DFT results

Within r2SCAN + Boltzmann transport with a constant relaxation time, NiAs-type RhTe (r2SCAN-relaxed structure) (remark: this method missed its lab check on Hall coefficients for a constant mean free path; the mean Hall coefficient's sign depends on the scattering that is assumed) is found to have an ordinary low-field Hall coefficient RH for B ∥ a at 295 K (negative for electrons) of 0.770 ×10⁻¹⁰ m³/C, an ordinary weak-field Hall coefficient at 295 K with the field along the c axis (negative for electron-like carriers) of -1.44 ×10⁻¹⁰ m³/C and an ordinary Hall coefficient R0 in the weak-field limit at 295 K, averaged over directions (negative for electron-like carriers) of 0.035 ×10⁻¹⁰ m³/C.

A C atom (in a molecule with no bond to the surface; bonded to 3 H and S) of intact adsorbed MeSO3H on amorphous SiO2 with 4.1 OH groups/nm² (adsorbate coverage of 0.69 per nm²) was studied in r2SCAN on r2SCAN+rVV10 geometries (remark: one small patch, and a learned potential made the glass; the surface is metastable, as it has a lower form), where its net Bader charge of the carbon atom in the ground state equals -0.17 e, its final-state Bader charge of C, including the core-hole charge equals -1.21 e and its adsorbate Bader electron gain in the core-hole state (overstates charge transfer) equals 0.09.

Within PBEsol on HSE06 geometries, the O vacancy in cubic Y2O3 (charge +1, spin 1/2, about C1 symmetry, nucleus: O with 4 Y at 2.24 to 2.34 Å, 2.31 Å from the atom with the most spin) is found to have an isotropic hyperfine interaction with the oxygen-17 nucleus of -6.91 MHz, a ¹⁷O anisotropic hfi parameter (A∥ − a)/2 of -1.36 MHz, a ¹⁷O quadrupole coupling constant of -0.95 MHz and a spin density integrated over the atom's Voronoi cell of 0.030 electrons.

Within CCSD(T)//ωB97X-D3(BJ), the gas-phase dissociation InMeI → InMe + I (remark: not checked against measurements) is found to have a bond dissociation energy D_0 of 1.55 eV.

Within RPBE on rescaled r2SCAN geometries, a freestanding 0.67-nm-thick (110)-oriented thin film of Mo [#229] (slab of 3 atomic layers, ordered N adlayer (7.1 atoms/nm²) on the top surface) (remark: not checked against measurements) is found to have an adsorption energy per N atom relative to ½ N2 (negative = bound, no ZPE) of -1.30 eV.

Within DFT-r2SCAN, an added oxygen atom in amorphous W2C (in one cell, at the highest saddle of the easiest endless path, with nearby atoms W 1.97, W 2.02, C 2.15, W 2.19, W 2.37 Å away) (remark: a learned potential made the glass) is found to have a Bader atomic charge q(O) of -1.16 e, an estimated partial volume per O atom of 7.5 Å^3 and a largest shift in a host atom's position (one carbon atom) of 1.01 Å.

the gas-phase insertion reaction of SiH2 with VCl4 giving V(SiH2Cl)Cl3 was studied in ωB97X-D3(BJ), where its R_V–Cl (reacting bond in reactant 1) equals 2.12 Å, its Mayer bond order of the reacting V-Cl bond in the first reactant equals 1.20 and its V Hirshfeld charge (first reactant) equals 0.34 e.

the gas-phase ion-pair formation e⁻ + ZrCl3(NSi2H6) → ZrCl3⁻ + NSi2H6⁺ (rearranged) + e⁻ was studied in PBE0-D3(BJ)//ωB97X-D3(BJ) (remark: not checked against measurements; a ground state's spin is unsure), where its reaction threshold energy from thermochemistry at 0 K equals 9.11 eV.